At the ωB97M-V//r2SCAN+rVV10 level, the reaction Mg* + 2 Cl* + 2 SMe2(g) → Mg vacancy + MgCl2(SMe2)2(g) at a top Mg atom (originally bonded to 5 Cl) on MgCl2(10-14) (1.56 nm² cell) (remark: not checked against measurements) shows an overall reaction energy per atom removed of 1.52 eV.
According to HSE06 on r2SCAN+rVV10 geometries, zinc blende ZnO with Se on 8.33% of the anion sites (Zn<sub>48</sub>O<sub>44</sub>Se<sub>4</sub> cell at its equilibrium lattice parameters) (remark: this method missed its lab check) has a computed band gap (counting any defect levels) of 1.7 eV.
According to DFT (PBEsol), a single Mn adatom on Ti(0001) (remark: the program warned about an electronic state; functionals disagree on its spin) has a distance to the nearest Ti atom (at its lowest site) of 2.22 Å, a height above the clean surface's outermost atom (at its lowest site) of 1.41 Å and a magnitude of its Hirshfeld spin moment (at its lowest site) of 0.08 μB.
At the PBEsol at r2SCAN's lattice level, Al on Sc's site next to Al on Sc's site in cubic Sc2O3 (space group Ia-3) (charge +1, C1 symmetry) shows a mean distance from Al to 3 O neighbours (for the defect's Al with the shorter distance to its nearest O) of 1.903 Å and a mean distance from Al to 5 O neighbours (for the defect's Al with the longer distance to its nearest O) of 1.959 Å.
At the harmonic transition-state theory on r2SCAN+rVV10//rev-vdW-DF2 level, the reaction Cu(Me-amd)* → Cu* + Me-amd* on Al-terminated θ-CuAl2(001) precovered with 6.8 CH3 per nm² (1.46 nm² cell, Me-amd: N,N'-dimethylacetamidinate) (remark: the same calculation in rev-vdW-DF2 missed its lab check on clean surfaces' barriers; the surface itself rearranges; the layer rearranges into a higher form than its reference, and a lower one may exist; the saddle has no imaginary mode on a rigid slab; may be too fast, as any rise to the separated fragments isn't counted) shows a log10 of the forward rate constant in s⁻¹ (200 °C) of 7.5, a log10 of the forward rate constant in s⁻¹ (300 °C) of 8.3 and a log10 of the forward rate constant in s⁻¹ (400 °C) of 8.8.
At the RPBE on rescaled r2SCAN geometries level, interstitial O in PtAl2 (space group Fm-3m) (another low site, O next to 3 Al, host Pt displaced off the lattice sites, 1.15 Å from the nearest ideal Pt site) (remark: not checked against measurements; the lowest interstitial has a host atom off its site, which may take a high barrier to reach) shows a relative energy (above r2SCAN's most stable site, which has O next to 3 Al, host Pt displaced off the lattice sites; without zero-point energy) of 0.01 eV.
At the RPBE//rev-vdW-DF2 level, the reaction 1/2 [RuF5]2(g) + 7/4 Si2H6(g) → RuSi(s) + 5/2 SiH2F2(g) + 11/4 H2(g) (remark: this method missed its lab check, putting depositions too far uphill) shows an electronic reaction energy of -10.51 eV, a reaction free energy with each gas at 1 bar (200 °C) of -12.25 eV, a reaction free energy with each gas at 1 bar (300 °C) of -12.59 eV and a reaction free energy with each gas at 1 bar (400 °C) of -12.93 eV.
At the ωB97M-V/SMD//B3LYP-D4 level, the second intermediate in the aqueous cleavage of the Si-As bond of SiH2(OH)-AsH2 (a cluster model of arsenic-doped silicon) by NH2O⁻ (3 further explicit waters, etchant at 1 mol/L, associative path; at this point: with the bond broken and a new group on the center) shows an intrinsic atomic orbital charge on the central Si of 1.37 e and an intrinsic atomic orbital charge on the leaving As of -0.67 e.
At the rev-vdW-DF2 level, decomposition of SiHCl<sub>3</sub>* to SiHCl<sub>2</sub>* + Cl* on Ni/Si-terminated NiSi(111) preloaded with 6.9 Cl/nm² (A = 1.16 nm²) (remark: not checked against measurements; the layer rearranges into a higher form than its reference, and a lower one may exist) shows a reaction energy (each species adsorbed separately) of 0.28 eV.
According to rev-vdW-DF2, the transition state for diffusion of F into the Al-terminated NiAl(100) surface (the most weakly bound atom of an adsorbed layer of 4.5 F atoms/nm² (3 per cell), with the others left on the surface, between its most stable site up to 2.15 Å deep and that 2.15 to 4.3 Å deep) has a largest displacement of a host atom (in the cell, from all its F atoms together) of 0.49 Å and a strain energy of the host lattice (in the cell, from all its F atoms together) of 2.01 eV.
At the rev-vdW-DF2 level, an ordered monolayer of the carboxylic acid C12H24O3 (R-COOH → RCOO* + H*, R = 11-hydroxyundecyl, H* on a surface anion) on bare anatase TiO2(101) (3.45 molecules per nm², 2 per cell) (remark: this kind of calculation missed its lab check; such changes were mostly too negative) shows a change in work function on coating (the step in the vacuum level, with no band bending) of -2.17 eV.
According to r2SCAN meta-GGA, a Ga atom (bonded to 5 O; 3.61 Å from the defect) at interstitial H (charge -1; as H on metal; nearest metals Ga at 1.5 Å, Ga at 2.6 Å, Ga at 2.6 Å, In at 2.9 Å and Zn at 3.2 Å) in non-crystalline In–Ga–Zn oxide with [In]:[Ga]:[Zn] = 1:4:1 (remark: such values missed their lab check; a learned potential made the glass; usually not the lowest form at this charge; includes a lasting rearrangement of the glass) has a quadrupole coupling C_Q of ⁷¹Ga of 15.6 MHz and a field-gradient asymmetry η of 0.89.